Computed values

Cd₃Pd [Pm-3m], Co-on-Pd substitution (CoPd), on 1 of 8 sublattice sites by DFT (PBEsol) => a 4.150 Å, average bond length at the dopant site (12 nearest neighbors) 2.902 Å, change in average atomic volume -0.677 %
AlScN₂ [Cm], Cd-on-Al substitution (CdAl), biaxial ε_∥ = +1.5% in (10-10) ({211} in cubic indices), 1/9 substitution by DFT (PBEsol) => a 5.642 Å, unit cell dimension b 3.298 Å, cell length c 5.776 Å, average bond length at the dopant site (4 nearest neighbors) 2.262 Å, change in average atomic volume 1.398 %